Q: What does PET-OMat-S (machine-learned potential) give for Hf2AgIn [P4mm, No. 99] (remark: without LO-TO splitting)?
A: The top optical phonon is 144 cm-1.

Q: What does GGA-PBE give for IrPt2PdSi4 [Pm, No. 6] (biaxial ε∥ = -1%, (001) plane)?
A: The volume is 14.9 Å³/atom.

Task: estimate the GGA-PBE result for TlGaSSe [R3m].
Answer: energy of formation -0.50 eV/atom

Task: estimate the GGA-PBEsol result for PdCu7In4 [P-3m1, No. 164] ([11-20] axis strained uniaxially by -0.5%).
Answer: volume 14.8 Å³/atom

Task: estimate the GGA-PBE result for CdB2HfO6 [R-3, No. 148] (pressurized to 3 GPa).
Answer: theoretical smallest direct gap 4.744 eV

Q: What does r²SCAN+rVV10 give for a two-dimensional crystal of indium(II) telluride (both in-plane lattice constants changed by +2%)?
A: The ionization energy is 5.61 eV.

Task: estimate the GGA-PBE result for wurtzite AlN [P63mc] (+2.25% shear strain between [1-100] and [0001]).
Answer: energy relative to the unstrained cell 1.887 meV/atom and shear stress 2.521 GPa

Q: What does GGA-PBEsol give for HfMoSe5 [I4mm, No. 107] (pressurized to 3 GPa)?
A: The volume is 36.2 Å³/atom.